1. tetragonal CrTa2 (I4/mmm): SevenNet-0 (machine-learned potential) (remark: doubtful: it relaxed to a cell whose proportions differ from the given one's by over 8%) G_Hill 24.86 GPa, isotropic Young's modulus in the Voigt–Reuss–Hill (VRH) scheme 71.76 GPa, elastic constant C11 277.4 GPa, elastic constant C12 163.4 GPa, elastic constant C13 197.3 GPa, elastic constant C33 226.2 GPa
2. monoclinic Al6N2P3As (Cm): PET-OMat-S (machine-learned potential) G_Hill 55.16 GPa, isotropic Young's modulus in the Voigt–Reuss–Hill (VRH) scheme 139.1 GPa, Poisson's ratio νH in the Hill approximation 0.261, HV (empirical estimate) 8.330 GPa, longitudinal wave velocity of the polycrystalline aggregate 7.679 km s⁻¹, polycrystalline transverse sound velocity 4.367 km s⁻¹
3. rhombohedral GaCu2Ca (R-3m): PET-OMAD-S (machine-learned potential) G_Hill 29.32 GPa, isotropic Young's modulus in the Voigt–Reuss–Hill (VRH) scheme 75.27 GPa, elastic constant C11 153.5 GPa, elastic constant C12 56.68 GPa, elastic constant C13 18.96 GPa, elastic constant C33 74.21 GPa
4. orthorhombic Rh5Hf3 (Pbam): PET-OMAD-S (machine-learned potential) G_Hill 67.02 GPa, isotropic Young's modulus in the Voigt–Reuss–Hill (VRH) scheme 180.7 GPa, Poisson's ratio νH in the Hill approximation 0.348, longitudinal wave velocity of the polycrystalline aggregate 4.565 km s⁻¹, polycrystalline transverse sound velocity 2.204 km s⁻¹, Debye temperature from elastic constants 293.9 K
5. trigonal Zn4CdMgS6 (P3m1): PET-OMAD-S (machine-learned potential) G_Hill 25.86 GPa, isotropic Young's modulus in the Voigt–Reuss–Hill (VRH) scheme 68.92 GPa, elastic constant C11 104.0 GPa, elastic constant C12 53.08 GPa, elastic constant C13 43.75 GPa, elastic constant C33 129.8 GPa
6. cubic Fe4ReV (F-43m): PET-OMat-S (machine-learned potential) G_Hill 92.49 GPa, isotropic Young's modulus in the Voigt–Reuss–Hill (VRH) scheme 240.2 GPa, elastic constant C11 302.3 GPa, elastic constant C12 147.0 GPa, elastic constant C44 103.9 GPa, Poisson's ratio νH in the Hill approximation 0.299
7. tetragonal Ni3Pt4Co (I4/mmm): SevenNet-0 (machine-learned potential) G_Hill 75.55 GPa, isotropic Young's modulus in the Voigt–Reuss–Hill (VRH) scheme 204.9 GPa, elastic constant C11 288.4 GPa, elastic constant C12 205.1 GPa, elastic constant C13 208.5 GPa, elastic constant C33 321.6 GPa
8. hexagonal MoW4TaN6 (P-6m2): PET-MAD-S 1.6 (machine-learned potential) G_Hill 121.2 GPa, isotropic Young's modulus in the Voigt–Reuss–Hill (VRH) scheme 322.0 GPa, elastic constant C11 497.5 GPa, elastic constant C12 188.6 GPa, elastic constant C13 216.8 GPa, elastic constant C33 580.8 GPa